Computed values

[DFT-PBEsol] zinc-blende InP (space group F-43m), Sn substituting for P, 1 in 16: unit cell dimension a = 5.917 Å, average distance from the dopant site to its 4 nearest neighbors = 2.719 Å, relative variation of the volume per atom = 2.002 %
[DFT-r2SCAN] HfVN2(11-20) slab (space group No. 187), 7.3 Å thin film: surface formation energy = 2.21 J/m2
[revPBE] PtHgPb4(100) slab (space group No. 97), 15.1 Å thin film: mean density of states in a window of roughly ±0.2 eV centred on E_F = 0.537 states/eV per atom
[DFT-PBEsol] WMo (space group Imma), (010) surface, 4.4 Å film: work function Φ = 4.57 eV
[DFT-PBE] Ti2GaAs3 (space group No. 187), neutral As vacancy (VAs) (6-fold site), 24-atom supercell, elemental reference states: E_form = 3.23 eV
[DFT-PBEsol] Hf3ZrW2N6 (space group No. 146): formation energy from the elements = -1.12 eV per atom
[MACE-MPA-0 (machine-learned potential)] TiAl2 (space group Cmmm), neutral O interstitial, 36-atom cell, Al-rich (remark: doubtful): E_form = -3.18 eV
[PBEsol+D3(BJ)] stishovite (silica), (100) facet, 4.2 Å thin film (remark: doubtful: it includes the strain energy of another functional's geometry): surface formation energy = 1.65 J/m2 [measured: SiO2 (amorphous): mean surface energy = 0.259 J/m² (296 K, surface enthalpy, dried precipitated silica gel, heat of solution calorimetry)]